First-principles data

[r²SCAN] amorphous InGaZnO4 of low density (5.24 g/cm³), O atom (bonded to 2 In and 2 Zn; 3.97 Å from the defect) at an O vacancy (charge 0; the missing O was bonded to 1 Ga and 2 Zn; nearest metals Ga at 1.6 Å, Zn at 1.7 Å, Zn at 2.1 Å, Zn at 2.9 Å and Ga at 3.0 Å) (remark: not checked against measurements; a learned potential made the glass; includes a lasting rearrangement of the glass; with the core hole its sign may differ): initial-state ΔBE(O 1s) vs. the O mean in the defect-free film = -0.32 eV, initial-state O 1s core-level shift (CLS) from the same atom's binding energy in the pristine structure = 0.13 eV